DFT results

- LaPuBr5 (P21/m, monoclinic): r²SCAN+rVV10 electric field gradient Vzz at La -4.48 ×10²¹ V/m², La quadrupolar asymmetry parameter ηQ 0.65, La quadrupolar coupling constant CQ (absolute value) 22.3 MHz, highest ν_NQR(La) 4.57 MHz
- C5H3CuIN3S (P21/c): r²SCAN+rVV10 electric field gradient Vzz at Cu -5.97 ×10²¹ V/m², Cu quadrupolar asymmetry parameter ηQ 0.51, Cu quadrupolar coupling constant CQ (absolute value) 31.8 MHz, highest ν_NQR(Cu) 16.6 MHz, electric field gradient Vzz at S 20.9 ×10²¹ V/m², S quadrupolar asymmetry parameter ηQ 0.21
- YZrIn2 (Pmmm, orthorhombic): r²SCAN electric field gradient Vzz at In -14.2 ×10²¹ V/m², In quadrupolar asymmetry parameter ηQ 0.02, In quadrupolar coupling constant CQ (absolute value) 266 MHz, highest ν_NQR(In) 44.3 MHz
- Ba4P (Fdd2, orthorhombic): r²SCAN+rVV10 electric field gradient Vzz at P -0.72 ×10²¹ V/m², P quadrupolar asymmetry parameter ηQ 0.45